First-principles data

| Crystal | Symmetry | Method | Remark | Result |
|---|---|---|---|---|
| Ir₈YSr₃ | P4̄m2, no. 115 | r2SCAN, for the best-conducting or the mean polarisation | above a zero of ε1 at 0.52 eV that is too damped to count | energy of the first plasmon for the polarisation of highest conductivity or averaged over polarisations 21.98 eV |
| Y₆Ca₂RaO₁₂ | P6̄, no. 174 | HSE06 | - | computed minimum vertical gap between the valence and conduction bands 4.67 eV |